Calculated properties

[optB88-vdW] HfTeSe4 (C2/m, #12), isolated sheet, 1L: cleavage energy = 0.37 J/m²
[rVV10] Ga2Te5 (Cmc21), sheet, 2 layers: cleavage energy = 0.40 J/m²
[r²SCAN+rVV10] ZrOTe (P4/nmm, #129), isolated sheet, 1L: cleavage energy = 0.36 J/m²
[r²SCAN+D3(BJ)] Mn2CoO6 (C2/m, #12), isolated sheet, 2-layer (remark: not the ground state): cleavage energy = 0.32 J/m²
[rVV10] W2O3I4 (C2/m, #12), isolated sheet, 1L: cleavage energy = 0.33 J/m²
[r²SCAN+D3(BJ)-ATM] W2Mo3S2Se8 (Cm, #8), isolated sheet, 1L: cleavage energy = 0.32 J/m²
[rev-vdW-DF2] AsP5 (Cm, #8), isolated sheet, 2-layer: cleavage energy = 0.48 J/m²
[r²SCAN+rVV10] CoC4N2H4Cl2 (Cmmm, #65), isolated sheet, 1L (remark: doubtful): cleavage energy = 0.29 J/m²
[r²SCAN+rVV10] ZrTe (zirconium monotelluride) (P4/nmm, #129), isolated sheet, 2-layer: cleavage energy = 0.55 J/m²
[rVV10] La2SeSTe4 (Amm2, #38), isolated sheet, 2-layer (remark: doubtful): cleavage energy = 0.54 J/m²
[r²SCAN+D3(BJ)] ZrTaSnSe6 (Cm, #8), isolated sheet, 1L: cleavage energy = 0.36 J/m²
[rVV10] HfZr2Se3Te3 (Cm), sheet, 2 layers: cleavage energy = 0.41 J/m²